First-principles data

MACE-MPA-0 (machine-learned potential) run on Mg₄SnSb in #123 (remark: without LO-TO splitting) finished: ω_max(Γ) = 229 cm^-1
DFT-PBEsol run on LaScCu₂ in #123 (remark: without LO-TO splitting) finished: ω_max(Γ) = 205 cm^-1
MACE-MPA-0 (machine-learned potential) run on Na₂WOCl₅ in #107 (remark: without LO-TO splitting) finished: ω_max(Γ) = 868 cm^-1
EAM (force field) run on TiAg in Pmma, -1.2% biaxial strain in the (010) plane (remark: without LO-TO splitting) finished: ω_max(Γ) = 255 cm^-1
DFT-PBEsol run on Mg₃AgGa₂Al₃ in #189 (remark: without LO-TO splitting) finished: ω_max(Γ) = 287 cm^-1
DFT-PBEsol run on CdAl₄As₄S in #160 (remark: without LO-TO splitting) finished: ω_max(Γ) = 446 cm^-1
DFT-HSE06 run on Al₂GaB₂P₅ in #8, +4.5% uniaxial deformation along [010] (remark: without LO-TO splitting) finished: ω_max(Γ) = 713 cm^-1
DFT-PBEsol run on Tl₂HSCl in #99 (remark: without LO-TO splitting) finished: ω_max(Γ) = 2483 cm^-1
DFT-PBEsol run on ordered In₀.₅Ga₀.₅As₀.₇₅Sb₀.₂₅ in #156, 2 GPa (remark: without LO-TO splitting) finished: ω_max(Γ) = 253 cm^-1
DFT-HSE06 run on ZnPbBi₂ in #122, in the unit cell of ZnSnBi₂ (remark: without LO-TO splitting) finished: ω_max(Γ) = 178 cm^-1
PET-OMAD-S (machine-learned potential) run on TaNb₂Au₆Pb₃ in #65, in the unit cell of TaNb₂Au₆Ga₃ (remark: without LO-TO splitting) finished: ω_max(Γ) = 252 cm^-1
DFT-HSE06 run on Cs₂ZrSe₃ in #63 (remark: without LO-TO splitting) finished: ω_max(Γ) = 297 cm^-1
PET-OMAD-S (machine-learned potential) run on Zr₃V₂Zn in #123, in the unit cell of Zr₃Ti₂Zn (remark: without LO-TO splitting) finished: ω_max(Γ) = 226 cm^-1
DFT-r2SCAN run on ZnCd2Al2Se6 in P1 (remark: without LO-TO splitting) finished: ω_max(Γ) = 358 cm^-1
DFT-r2SCAN run on NaLaIn₂Cl₆ in #146 (remark: without LO-TO splitting) finished: ω_max(Γ) = 257 cm^-1
DFT-PBEsol run on YMn2Ga2C in P4/mmm (remark: without LO-TO splitting) finished: ω_max(Γ) = 609 cm^-1
DFT-PBEsol run on Ca₃AuAl₃Ge₂ in #189 (remark: without LO-TO splitting) finished: ω_max(Γ) = 311 cm^-1
PET-MAD-S 1.6 (machine-learned potential) run on TiMg in #129 (remark: without LO-TO splitting) finished: ω_max(Γ) = 274 cm^-1
HISS run on CaPtSiGe₂ in #107 (remark: without LO-TO splitting) finished: ω_max(Γ) = 374 cm^-1
DFT-PBEsol run on Sr₂ZnTe₂F₂ in #115, biaxially strained by +2.4% in the (100) plane (remark: without LO-TO splitting) finished: ω_max(Γ) = 268 cm^-1
PET-OMat-S (machine-learned potential) run on Ca3W2N6 in I4/mmm (remark: without LO-TO splitting) finished: ω_max(Γ) = 901 cm^-1
PET-MAD-S 1.6 (machine-learned potential) run on LaGe₂TaO₈ in #82 (remark: without LO-TO splitting) finished: ω_max(Γ) = 797 cm^-1
DFT-r2SCAN run on Ti₄PAsBiSb in #10, biaxially strained by +3% in the (001) plane (remark: without LO-TO splitting) finished: ω_max(Γ) = 416 cm^-1
DFT-PBEsol run on Co₂HfSi₂ in #139, +2.4% shear deformation between [100] and [001] (remark: without LO-TO splitting) finished: ω_max(Γ) = 533 cm^-1
SevenNet-0 (machine-learned potential) run on NaBaNb₂O₆ in #123 (remark: without LO-TO splitting) finished: ω_max(Γ) = 639 cm^-1
PET-OMAD-S (machine-learned potential) run on cadmium cyanamide (CdCN₂) in #166 (remark: without LO-TO splitting) finished: ω_max(Γ) = 2030 cm^-1
DFT-PBEsol run on SrCoO₆Br in #149, uniaxial ε_[0001] = +1%, ε⊥ = 0 (remark: without LO-TO splitting) finished: ω_max(Γ) = 689 cm^-1
SevenNet-l3i5 (machine-learned potential) run on ordered Ga₀.₂₅Al₀.₇₅As₀.₇₅Sb₀.₂₅ in #8, (100) biaxial strain, ε∥ = -1.5%, ε⊥ = 0 (remark: without LO-TO splitting) finished: ω_max(Γ) = 343 cm^-1
DFT-PBEsol run on Pd₇Cd in #225 (remark: without LO-TO splitting) finished: ω_max(Γ) = 229 cm^-1
SG4 run on InSbO₃ in #160, 1.5 GPa (remark: without LO-TO splitting) finished: ω_max(Γ) = 682 cm^-1
HISS+SOC run on YScC in #10 (remark: without LO-TO splitting) finished: ω_max(Γ) = 572 cm^-1
DFT-HSE06 run on lithium tetraiodoaluminate (LiAlI₄) in #82 (remark: without LO-TO splitting) finished: ω_max(Γ) = 340 cm^-1